At the r2SCAN+U level, Cu3MnO6 (P21/c) shows an occupation n_3d per Cu atom of 9.1, an occupied Cu 3d band centre relative to the VBM of -4.16 eV, an occupation n_3d per Mn atom of 4.8, an occupied Mn 3d band centre relative to the VBM of -4.18 eV, an occupation n_2p per O atom of 5.0 and an occupied O 2p band centre relative to the VBM of -3.20 eV.
According to r2SCAN+U, RaFeRuO6 (P312) has an occupation n_3d per Fe atom of 5.7, an occupied Fe 3d band centre relative to the VBM of -5.94 eV, an occupation n_4d per Ru atom of 5.5, an occupied Ru 4d band centre relative to the VBM of -4.49 eV, an occupation n_2p per O atom of 4.9 and an occupied O 2p band centre relative to the VBM of -3.47 eV.
According to r2SCAN meta-GGA, Pd3RhTe6 (R3) has an occupation n_4d per Pd atom of 9.2, an occupied Pd 4d band centre relative to EF of -3.57 eV, an occupation n_4d per Rh atom of 8.4, an occupied Rh 4d band centre relative to EF of -2.75 eV, an occupation n_5s per Te atom of 1.8 and an occupied Te 5s band centre relative to EF of -11.71 eV.
At the r2SCAN+U level, AcFeSbO6 (P-31c) shows an occupation n_3d per Fe atom of 5.6, an occupied Fe 3d band centre relative to the VBM of -5.91 eV, an occupation n_6d per Ac atom of 0.9, an occupied Ac 6d band centre relative to the VBM of -3.24 eV, an occupation n_5f per Ac atom of 0.4 and an occupied Ac 5f band centre relative to the VBM of -2.66 eV.
At the r2SCAN meta-GGA level, Pd5Pt6Ga (Immm) shows an occupation n_4p per Ga atom of 2.1 and an occupied Ga 4p band centre relative to EF of -4.64 eV.
According to r2SCAN meta-GGA, K3TiO3(NH2) (P-1) has an occupation n_2p per N atom of 4.5, an occupied N 2p band centre relative to the VBM of -2.62 eV, an occupation n_1s per H atom of 0.4 and an occupied H 1s band centre relative to the VBM of -5.45 eV.
According to r2SCAN+rVV10, EuPaAs2 (R-3m) has an occupation n_5d per Eu atom of 1.6, an occupation n_4f per Eu atom of 6.8, an occupied Eu 4f band centre relative to EF of -0.32 eV, an occupation n_6d per Pa atom of 2.8, an occupation n_5f per Pa atom of 1.6 and an occupied Pa 5f band centre relative to EF of -1.29 eV.
According to r2SCAN+U, Cs2SrPu3O12 (P-1) has an occupation n_5p per Cs atom of 5.9, an occupied Cs 5p band centre relative to the VBM of -6.44 eV, an occupation n_6d per Pu atom of 1.6, an occupied Pu 6d band centre relative to the VBM of -3.52 eV, an occupation n_5f per Pu atom of 4.8 and an occupied Pu 5f band centre relative to the VBM of -2.01 eV.
At the r2SCAN meta-GGA level, YMg3Ni (P21/m) shows an occupation n_4d per Y atom of 2.6, an occupied Y 4d band centre relative to EF of -1.82 eV, an occupation n_3d per Ni atom of 9.0 and an occupied Ni 3d band centre relative to EF of -1.78 eV.
At the r2SCAN meta-GGA level, Ga3Sn4 (C2/m) shows an occupation n_4s per Ga atom of 1.2, an occupied Ga 4s band centre relative to EF of -6.04 eV, an occupation n_4p per Ga atom of 2.0, an occupied Ga 4p band centre relative to EF of -3.75 eV, an occupation n_5s per Sn atom of 1.5 and an occupied Sn 5s band centre relative to EF of -6.84 eV.
According to r2SCAN meta-GGA, CsMn(SCN)3 (P21/c) has an occupation n_5p per Cs atom of 6.0, an occupied Cs 5p band centre relative to the VBM of -8.10 eV, an occupation n_3d per Mn atom of 5.2, an occupied Mn 3d band centre relative to the VBM of -2.30 eV, an occupation n_2p per C atom of 2.1 and an occupied C 2p band centre relative to the VBM of -4.96 eV.
At the r2SCAN+U level, Cs2KMnF6 (I4/mmm) shows an occupation n_5p per Cs atom of 6.0, an occupied Cs 5p band centre relative to the VBM of -6.85 eV, an occupation n_3p per K atom of 6.0, an occupied K 3p band centre relative to the VBM of -11.85 eV, an occupation n_3d per Mn atom of 4.8 and an occupied Mn 3d band centre relative to the VBM of -3.78 eV.
According to r2SCAN meta-GGA, Ni2CoSe4 (P-1) has an occupation n_3d per Ni atom of 8.7, an occupied Ni 3d band centre relative to EF of -2.38 eV, an occupation n_3d per Co atom of 7.8, an occupied Co 3d band centre relative to EF of -1.94 eV, an occupation n_4p per Se atom of 4.4 and an occupied Se 4p band centre relative to EF of -4.16 eV.
At the r2SCAN meta-GGA level, Zr2MoRh (Fm-3m) shows an occupation n_4d per Zr atom of 2.9, an occupied Zr 4d band centre relative to EF of -1.99 eV, an occupation n_4d per Mo atom of 5.6, an occupied Mo 4d band centre relative to EF of -1.24 eV, an occupation n_4d per Rh atom of 8.2 and an occupied Rh 4d band centre relative to EF of -2.86 eV.
According to r2SCAN+U, Cu9O2(PO4)4(OH)2 (P-1) has an occupation n_3d per Cu atom of 9.2, an occupied Cu 3d band centre relative to the VBM of -3.30 eV, an occupation n_1s per H atom of 0.3, an occupied H 1s band centre relative to the VBM of -6.54 eV, an occupation n_3p per P atom of 1.0 and an occupied P 3p band centre relative to the VBM of -5.71 eV.
According to r2SCAN+U, Cr2O2(PO4)(P2O7) (P21/c) has an occupation n_3d per Cr atom of 3.9, an occupied Cr 3d band centre relative to EF of -4.31 eV, an occupation n_3p per P atom of 1.0, an occupied P 3p band centre relative to EF of -5.52 eV, an occupation n_2p per O atom of 4.8 and an occupied O 2p band centre relative to EF of -3.34 eV.
According to r2SCAN meta-GGA, Ba2Pt9Al16 (Immm) has an occupation n_5p per Ba atom of 5.9, an occupied Ba 5p band centre relative to EF of -13.07 eV, an occupation n_5d per Pt atom of 9.0, an occupied Pt 5d band centre relative to EF of -4.23 eV, an occupation n_3p per Al atom of 2.2 and an occupied Al 3p band centre relative to EF of -3.94 eV.
At the r2SCAN meta-GGA level, BaSnSi3O9 (P-6c2) shows an occupation n_3p per Si atom of 0.9, an occupied Si 3p band centre relative to the VBM of -4.33 eV, an occupation n_2p per O atom of 5.2 and an occupied O 2p band centre relative to the VBM of -2.56 eV.
At the r2SCAN meta-GGA level, Mg4AuBi (Pmc21) shows an occupation n_5d per Au atom of 9.8, an occupied Au 5d band centre relative to EF of -5.39 eV, an occupation n_6s per Bi atom of 1.9, an occupied Bi 6s band centre relative to EF of -11.50 eV, an occupation n_6p per Bi atom of 4.8 and an occupied Bi 6p band centre relative to EF of -3.01 eV.
At the r2SCAN meta-GGA level, La3Ga (P21/m) shows an occupation n_4p per Ga atom of 2.0 and an occupied Ga 4p band centre relative to EF of -1.42 eV.
At the r2SCAN meta-GGA level, Sr8Ag (I4/mmm) shows an occupation n_4d per Ag atom of 9.9 and an occupied Ag 4d band centre relative to EF of -4.42 eV.
According to r2SCAN+rVV10, Rb2BaGeBr6 (P21/c) has an occupation n_4p per Rb atom of 6.0, an occupied Rb 4p band centre relative to the VBM of -9.75 eV, an occupation n_5p per Ba atom of 6.0, an occupied Ba 5p band centre relative to the VBM of -11.85 eV, an occupation n_4s per Ge atom of 2.0 and an occupied Ge 4s band centre relative to the VBM of -5.83 eV.
According to r2SCAN meta-GGA, Pd2PtZn6 (C2/c) has an occupation n_4d per Pd atom of 9.6, an occupied Pd 4d band centre relative to EF of -3.55 eV, an occupation n_5d per Pt atom of 9.4, an occupied Pt 5d band centre relative to EF of -3.74 eV, an occupation n_3d per Zn atom of 10 and an occupied Zn 3d band centre relative to EF of -7.76 eV.
According to r2SCAN meta-GGA, Nb2V3Fe (P63/mmc) has an occupation n_4d per Nb atom of 4.3, an occupied Nb 4d band centre relative to EF of -1.95 eV, an occupation n_3d per V atom of 4.0, an occupied V 3d band centre relative to EF of -1.68 eV, an occupation n_3d per Fe atom of 6.8 and an occupied Fe 3d band centre relative to EF of -2.38 eV.